Computed values

* the aqueous cleavage of the Si-O bond of SiF2-O in the ring SiF2O(SiH2O)3 (a cluster model of SiO2) by HF2⁻, 3 further explicit waters, etchant at 1 mol/L, associative path: PBE0-D3(BJ)/SMD//B3LYP-D4 (remark: this method missed its lab check; the change with temperature is unreliable) log10 of the Eyring rate constant per bond (s⁻¹) at 80 °C and 1 M etchant 6.3
* w-CoO(0001) with a bridging OH density of 5.7 × 10¹⁴ cm⁻² (Co native oxide model), HfCl4 adsorbed on a full inhibitor layer of acetylacetone (enol) (bound by Hacac + OH* → C5H7O2* + H2O; 2.8 per nm²), slab cell with a surface area of 1.40 nm²: HSE06-D3(BJ)//r2SCAN+rVV10 (remark: not checked against measurements; includes a rearrangement of the surface) adsorption energy of the intact molecule, negative when bound -2.38 eV